Computed values

## bare Mo(110), reaction Hf(NMe2)4 → C8H23HfN4* + H* (by C-H scission; Hf(NMe2)4 = tetrakis(dimethylamido)hafnium) at a full inhibitor layer of (dimethylamino)trimethylsilane (bound by SiMe3(NMe2) → SiC5H14N* + ½ H2; 2.0 per nm²), less one molecule per cell,, 1.54 nm² cell
rev-vdW-DF2//r2SCAN+rVV10 results
remark: not checked against measurements
reaction energy (from the separated reactants to the adsorbed products): -2.37 eV

## conversion of adsorbed CH3C(C)C(C)CHCHCC and adsorbed oxygen into adsorbed CH2C(C)C(C)CHCHCC and adsorbed OH on Ru(0001)
r2SCAN+rVV10//rev-vdW-DF2 results
remark: not checked against measurements
reaction energy (each species adsorbed separately): 0.56 eV

## α-cristobalite SiO2(101) with single silanols (one OH per surface Si) at 4.9 per nm², reaction O-Mo(NMe2)3* → O-Mo(NMe2)(NMeCH2)* + HNMe2 (hydrogen transfer between ligands; following O-H* + Mo(NMe2)4 → O-Mo(NMe2)3* + HNMe2; the grafted Mo is bonded to one O of the surface), 1.63 nm² cell
rev-vdW-DF2//r2SCAN+rVV10 results
remark: not checked against measurements
reaction energy (to the separated products): 1.62 eV
reaction energy (to the adsorbed products, before desorption): 0.67 eV
desorption energy of the gaseous product: 0.95 eV

## BH2OC(CH3)(CHC(CH3)(O))* → BH2* + acac* on Ir(111), acac: acetylacetonate
rev-vdW-DF2 results
remark: not checked against measurements
reaction energy (each species adsorbed separately): 0.42 eV

## AlH2(N(CH3)2)* → AlH(N(CH3)2)* + H* on Al/Rh-terminated RhAl(110)
optB88-vdW//rev-vdW-DF2 results
remark: this method puts whole depositions too far uphill
reaction energy (each species adsorbed separately): -0.11 eV

## W(110) with 3.5 Cl per nm² on its terrace, etch step *WO2Cl + *Cl → WO2Cl2(g) (the W is an adatom, and takes Cl from the terrace), 1.13 nm² cell
RPBE//r2SCAN+rVV10 results
remark: not checked against measurements
reaction energy (to the separated products): 3.04 eV
reaction energy (to the adsorbed products, before desorption): 0.34 eV
desorption energy of the gaseous product: 2.71 eV

## the reaction Ti(CH3CH(CH3)O)(NH3)* → Ti(CH3CH(CH3)O)(NH2)* + H* on N/Ti-terminated TiN(100)
RPBE//rev-vdW-DF2 results
remark: this method puts whole depositions too far uphill
reaction energy (each species adsorbed separately): -0.79 eV

## otherwise H-covered 4H-SiC(000-1) with bilayer steps, reaction SiH2Cl2(g) → SiH2Cl* + Cl* (dissociative adsorption) at two neighbouring atoms of a step's edge (bare Si and bare Si), 2.62 nm² cell
RPBE//r2SCAN+rVV10 results
remark: not checked against measurements; a structure isn't fully relaxed; its electronic state is in doubt
reaction energy (from the separated reactants to the product): -2.11 eV